3R-MoSe<sub>2</sub>, under biaxial strain of +2.4% in the (0001) plane, other dimensions fixed / r2SCAN+D3(BJ) / average distance from each atom to its closest neighbor: 2.546 Å / minimum first-shell coordination distance d<sub>min</sub> of Mo: 2.545 Å / longest center-to-vertex distance in the Mo coordination polyhedron: 2.546 Å
InAl5P4As2 in P3m1, on the lattice of InAl5P4Sb2 / r²SCAN / average distance from each atom to its closest neighbor: 2.476 Å / ⟨d<sub>NN</sub>⟩ (As site, 4-fold coordination): 2.545 Å
SrMg2InSn in I4mm, +3.6% shear strain between [110] and [001] / r²SCAN / average distance from each atom to its closest neighbor: 3.003 Å / minimum first-shell coordination distance d<sub>min</sub> of Mg: 2.898 Å / longest center-to-vertex distance in the Mg coordination polyhedron: 2.948 Å
ordered Mg<sub>0.2</sub>Cd<sub>0.8</sub>O in I-4, -2.25% [001] uniaxial strain, lateral dimensions fixed / HSE06 / average distance from each atom to its closest neighbor: 2.068 Å / minimum first-shell coordination distance d<sub>min</sub> of Cd: 2.176 Å / longest center-to-vertex distance in the Cd coordination polyhedron: 2.187 Å
YTeBr in Pmmn, +2% biaxial strain in the (001) plane, other dimensions held / HSE06+D3 / average distance from each atom to its closest neighbor: 2.909 Å / minimum first-shell coordination distance d<sub>min</sub> of Y: 2.823 Å / longest center-to-vertex distance in the Y coordination polyhedron: 3.105 Å
CoSi in Immm, on the lattice of RuSi / GGA-PBEsol / average distance from each atom to its closest neighbor: 2.384 Å / ⟨d<sub>NN</sub>⟩ (Co site, 6-fold coordination): 2.435 Å
Y<sub>3</sub>SbTe<sub>2</sub> in P-3m1, same cell size and shape as In<sub>3</sub>SbTe<sub>2</sub> / r²SCAN / average distance from each atom to its closest neighbor: 3.065 Å / ⟨d<sub>NN</sub>⟩ (Y site, 6-fold coordination): 3.087 Å
Zn<sub>2</sub>Rh<sub>3</sub>Sb in P-3m1, +3% [11-20] uniaxial strain, lateral dimensions fixed / r²SCAN / average distance from each atom to its closest neighbor: 2.595 Å / minimum first-shell coordination distance d<sub>min</sub> of Sb: 2.649 Å / longest center-to-vertex distance in the Sb coordination polyhedron: 2.694 Å
Mo<sub>2</sub>W in Fd-3m / r²SCAN / average distance from each atom to its closest neighbor: 2.725 Å / a-axis lattice constant: 7.288 Å / ⟨d<sub>NN</sub>⟩ (Mo site, 6-fold coordination): 2.577 Å
AlYF<sub>6</sub> in Fm-3m, under biaxial strain of +3% in the (001) plane, other dimensions fixed / r²SCAN / average distance from each atom to its closest neighbor: 1.874 Å / minimum first-shell coordination distance d<sub>min</sub> of Al: 1.802 Å / longest center-to-vertex distance in the Al coordination polyhedron: 1.854 Å
SnAg<sub>2</sub>Ni<sub>2</sub>Sb in P4mm, same cell size and shape as Ag<sub>2</sub>Au<sub>2</sub>SnSb / r²SCAN / average distance from each atom to its closest neighbor: 2.720 Å / ⟨d<sub>NN</sub>⟩ (Ni site, 9-fold coordination): 2.921 Å
PbF4 in I4/mmm, +1.5% biaxial strain in the (001) plane, other dimensions held / rev-vdW-DF2 / average distance from each atom to its closest neighbor: 2.073 Å / minimum first-shell coordination distance d<sub>min</sub> of Pb: 1.988 Å / longest center-to-vertex distance in the Pb coordination polyhedron: 2.199 Å
OsTeSe in Pmn2<sub>1</sub>, same cell size and shape as FeTeSe / r²SCAN / average distance from each atom to its closest neighbor: 2.456 Å / ⟨d<sub>NN</sub>⟩ (Os site, 6-fold coordination): 2.483 Å
RbHS in P21/m, on the lattice of CsHS / r²SCAN / average distance from each atom to its closest neighbor: 1.975 Å / ⟨d<sub>NN</sub>⟩ (Rb site, 10-fold coordination): 3.566 Å
Ba2NF in R-3m, +2.4% biaxial strain in the (0001) plane, other dimensions held / r²SCAN / average distance from each atom to its closest neighbor: 2.842 Å / minimum first-shell coordination distance d<sub>min</sub> of N: 2.794 Å / longest center-to-vertex distance in the N coordination polyhedron: 2.794 Å
NbHfC<sub>2</sub> in R-3m, under biaxial strain of +3% in the (11-20) plane, other dimensions fixed / r²SCAN / average distance from each atom to its closest neighbor: 2.300 Å / minimum first-shell coordination distance d<sub>min</sub> of C: 2.289 Å / longest center-to-vertex distance in the C coordination polyhedron: 2.366 Å